Simulation summary

PET-OMAD-S (machine-learned potential) predicts that Ga3AlPAs3 in Amm2 (-0.8% uniaxial strain along [010]) has a strain energy of 0.450 meV/atom and a uniaxial tensile stress (negative in compression) of -0.819 GPa.
PET-MAD-S 1.6 (machine-learned potential) predicts that a sheet of SnSb2Te4 (+6% uniaxial strain in its plane, at right angles to a shortest lattice vector) has a strain energy of 13.20 meV/atom and a uniaxial stress as force per unit width (positive for tension) of 3.004 N/m.
PBE gives MgZn5O6 in No. 156 ((10-10) in-plane biaxial strain of +1.6%, no out-of-plane cell relaxation) a strain energy of 5.048 meV/atom and a mean in-plane stress σ_∥ (positive = tensile) of 4.216 GPa.
GFN1-xTB (tight binding) predicts that Pb5CdTe6 in No. 12 (+2% [100] uniaxial strain, lateral dimensions fixed) has a strain energy of 4.759 meV/atom and a uniaxial tensile stress (negative in compression) of 2.425 GPa.
GFN1-xTB (tight binding) gives CaF2-type CoSi2 (+0.5% [111] uniaxial strain) a strain energy of 0.143 meV/atom and a uniaxial tensile stress (negative in compression) of 0.692 GPa.
PET-OMat-S (machine-learned potential) predicts that Na2Zn2CSe in P4mm (+2.4% uniaxial strain along [001]) has a strain energy of 1.034 meV/atom and a uniaxial tensile stress (negative in compression) of 0.867 GPa.
PET-OMAD-S (machine-learned potential) predicts that HfZrCN in No. 8 (+0.8% [100] uniaxial strain) has a strain energy of 0.790 meV/atom and a uniaxial tensile stress (negative in compression) of 2.643 GPa.
PBE+D3(BJ) predicts that BiSb3SeTe5 in No. 160 ((0001)-plane biaxial strain: -1%) has a strain energy of 1.448 meV/atom and a mean in-plane stress σ_∥ (positive = tensile) of -0.746 GPa.
LDA gives ZrSi2O6 in No. 21 ((001)-plane biaxial strain: -2.4%) a strain energy of 5.972 meV/atom and a mean in-plane stress σ_∥ (positive = tensile) of -2.239 GPa.
LDA predicts that Al6PAs3Sb2 in No. 25 (+1.2% [010] uniaxial strain) has a strain energy of 1.012 meV/atom and a uniaxial tensile stress (negative in compression) of 1.155 GPa.
CHGNet 0.3.0 (machine-learned potential) predicts that Ca3Hf3Cd2C2 in P-4m2 (-3% biaxial strain in the (001) plane) has a strain energy of 20.91 meV/atom and a mean in-plane stress σ_∥ (positive = tensile) of -5.225 GPa.
EAM (force field) gives FePtNi6 in No. 25 ((001)-plane biaxial strain: +0.5%) a strain energy of 0.482 meV/atom and a mean in-plane stress σ_∥ (positive = tensile) of 1.354 GPa.
PET-OMat-S (machine-learned potential) predicts that VNbO4 in No. 65 ((001)-plane biaxial strain: +0.5%) has a strain energy of 0.505 meV/atom and a mean in-plane stress σ_∥ (positive = tensile) of 1.403 GPa.
PET-OMat-S (machine-learned potential) predicts that ordered Hf0.5Zr0.5N in No. 187 ((0001)-plane biaxial strain: +0.8%) has a strain energy of 2.533 meV/atom and a mean in-plane stress σ_∥ (positive = tensile) of 4.210 GPa.
PBEsol gives BaTiO3 in Amm2 (-0.75% biaxial strain in the (010) plane) a strain energy of 1.722 meV/atom and a mean in-plane stress σ_∥ (positive = tensile) of -2.628 GPa.
PET-MAD-S 1.6+D3(BJ) (machine-learned potential) gives Zr2SiGeO8 in No. 47 ((010)-plane biaxial strain: -0.5%) a strain energy of 1.029 meV/atom and a mean in-plane stress σ_∥ (positive = tensile) of -3.119 GPa.